| Crystal | Case | Method | Remark | Result |
|---|---|---|---|---|
| reaction 3 Mo(C6H6)2(g) + 1/2 Si2H6(g) → Mo3Si(s) + 6 C6H6(g) + 3/2 H2(g) | - | r2SCAN+rVV10//rev-vdW-DF2 | this method missed its lab check, putting depositions too far uphill | ΔE_elec of reaction -6.05 eV; Gibbs free energy of reaction at 200 °C and 1 bar partial pressure of each gas -8.85 eV; Gibbs free energy of reaction at 300 °C and 1 bar partial pressure of each gas -9.42 eV; Gibbs free energy of reaction at 400 °C and 1 bar partial pressure of each gas -9.99 eV |
| clean Si(001)-(2×1) | reaction AsH2C(CH3)3(g) → AsHC(CH3)3* + H* (dissociative adsorption; AsHC(CH3)3 goes to the Si atom and H to the Ge atom) at the two atoms of one dimer (bare Si and bare Ge), 2.36 nm² supercell | r2SCAN+rVV10 | - | As-Si internuclear distance across the new bond in the optimized product structure 2.38 angstrom; H-Ge internuclear distance across the new bond in the optimized product structure 1.53 angstrom |
| AlH2Cp adsorbed on Al-terminated Al3Ta(110) | - | optB88-vdW//rev-vdW-DF2 | the same calculation in rev-vdW-DF2 missed its lab check | formation energy (against AlH2Cp(g)) -2.44 eV; formation energy relative to Al(s), CH4(g) and H2(g) 3.96 eV |
| a-Si3N4 with an areal density of 4.3 per nm² for NH2 and 4.3 per nm² for NH | reaction WF6 → WF5* + F* at a full inhibitor layer of acetylacetone (enol) (bound by Hacac + NH2* → C5H7O2* + NH3; 3.4 per nm²), less one molecule per cell,, surface cell area 1.16 nm² | r2SCAN+rVV10 | not checked against measurements; an unconfirmed saddle; its edge-sharing tetrahedra may be unusually reactive; one patch of a glass that a learned potential made; the slab has a lower form | transition-state level, with the zero of energy at the separated reactants 1.06 eV; activation energy from the adsorbed state 1.53 eV; ΔETS = ETS(with inhibitor) − ETS(without inhibitor), best site on each surface 1.60 eV |
| CH2 on the bare tungsten (110) surface | molecular adsorbate, areal density 0.88 nm⁻² | rev-vdW-DF2 | the same calculation in r2SCAN+rVV10 missed its lab check | adsorption energy, negative when adsorption is favourable -5.08 eV |
| surface reaction CHCHCHC(ads) + O(ads) → CCHCHC(ads) + OH(ads) on Ru(0001) | - | harmonic transition-state theory on optB88-vdW//rev-vdW-DF2 | the same calculation in rev-vdW-DF2 missed its lab check on barriers | log₁₀(k1/s⁻¹), forward step, per site with θ = 1 for each adsorbed reactant, T = 200 °C -2.0; log₁₀(k1/s⁻¹), forward step, per site with θ = 1 for each adsorbed reactant, T = 300 °C 0.7; log₁₀(k1/s⁻¹), forward step, per site with θ = 1 for each adsorbed reactant, T = 400 °C 2.6; log10 of the reverse rate coefficient in s⁻¹ per surface site at 300 °C, for unit coverages of the reacting species 4.5 |
| isolated W adatom on Pt(111) at an A step (square microfacet) | - | transition-state theory on r2SCAN+rVV10 with PBEsol's prefactor | this method missed its lab check on barriers; the adatom is metastable, as it's lower once it enters or rearranges the surface; the program warned about an electronic state; the slab's magnetism may be an artefact; the prefactor is assumed, and may be tenfold off | ledge-diffusion hop rate per path along the step bottom at 25 °C 4.3e-07 s⁻¹; ledge-diffusion hop rate per path along the step bottom at 100 °C 0.0028 s⁻¹; ledge-diffusion hop rate per path along the step bottom at 250 °C 62 s⁻¹; ledge-diffusion hop rate per path along the step bottom at 400 °C 16000 s⁻¹ |
| electron-induced cleavage of a free Co(SiCl3)(CO)3 molecule into neutral Co(SiCl3)(CO)2, the CO⁺ fragment ion and 2 outgoing electrons | - | PBE0-D3(BJ)//ωB97X-D3(BJ) | not checked against measurements; the double hybrid and the other functionals disagree; a ground state's spin is unsure | minimum energy thermochemically required for the reaction at 0 K 15.37 eV |
| gaseous SnCl2(NH2) | name: amidodichlorotin | ωB97M-V//ωB97X-D3(BJ) | - | Sn 5s character of the orbital vacated on vertical ionization 27 %; Cl 3p character of the orbital vacated on vertical ionization 25 %; Sn 5p character of the orbital vacated on vertical ionization 23 %; N 2p character of the orbital vacated on vertical ionization 20 %; proportion of the orbital losing an electron on vertical ionization that is not described by the free atoms' occupied shells 4 %; root-mean-square (RMS) radius of the orbital from which the electron is removed in vertical ionization 2.0 angstrom |
| 2H-MoS2 | molybdenum-site lithium | hybrid DFT (HSE06) | - | (0/-1) thermodynamic transition level above the valence band edge 0.13 eV; (0/-1) thermodynamic transition level below the conduction band edge 1.32 eV |
| hydroxylated monoclinic HfO2(-111), with 2.3 terminal OH and 2.3 bridging OH per nm² | I atom (in HfI2; bonded to Hf, and to Hf of the surface; accepting an H bond from O) of the adsorbed product of the step O-H* + O-HfI3* → (O)2HfI2* + HI (earlier: HfI4 binds at O-H and loses I as HI), coverage 0.76 per nm² | PBEsol ΔSCF on r2SCAN+rVV10 geometries | its lab check passed, but had no case like this; the product may have lower forms | I 3d5/2 core-electron binding energy (CEBE) from the adsorbate-free substrate's vacuum level on a scale anchored to one measured line 624.12 eV |
| substitutional H at a site 4.1 Å below the Cu(111) surface | H sits at the side of the vacancy, whose formation is included | rev-vdW-DF2 | this method missed its lab check on pure metals | substitution energy (H taken from gaseous ½ H2, Cu returned to solid Cu) 1.29 eV |
| gaseous Nb(OEt)2 | name: diethoxoniobium | ωB97M-V//ωB97X-D3(BJ) | not checked against measurements | vertical IP 6.57 eV; adiabatic ionisation energy 6.46 eV; EA_vert 0.52 eV; EA_ad 0.59 eV; anion vertical electron detachment energy (VEDE) 0.59 eV |
| perovskite KTaO3 | (001) film at -2% biaxial strain, space group P4mm, pseudocubic axes a ≤ b, single domain at 0 K and fixed strain | DFT (PBEsol) | the same calculation in r2SCAN+rVV10 missed its lab check; the cell is polar, so this may be a frozen ferroelectric's response; the soft mode is very sensitive to the pseudopotentials | large-signal εr (E ⊥ film plane, ±1 MV/cm) 27.8; field-induced polarization perpendicular to the film at 1 MV/cm, for the stiffer field polarity 2.20 μC cm⁻²; capacitive energy density at 1 MV/cm (E ⊥ film plane, stiffer bias direction) 1.07 J/cm³ |
| the gas-phase ion-pair formation e⁻ + AsHPh → AsH⁻ + Ph⁺ + e⁻ | - | B2GP-PLYP-D3(BJ)//ωB97X-D3(BJ) | not checked against measurements | minimum energy thermochemically required for the reaction at 0 K 10.27 eV |
| a-InGaZnO (In:Ga:Zn = 2:1:3) | O atom (bonded to 1 In and 3 Zn; 2.96 Å from the defect) at interstitial H (charge +1; as a hydroxyl; nearest metals Zn at 2.3 Å, Zn at 2.3 Å, Zn at 2.7 Å, Zn at 2.7 Å and Ga at 2.8 Å) | DFT (r2SCAN) | such values missed their lab check; a learned potential made the glass | ¹⁷O QCC (C_Q) 2.58 MHz; asymmetry ηQ of the quadrupole coupling tensor 0.83 |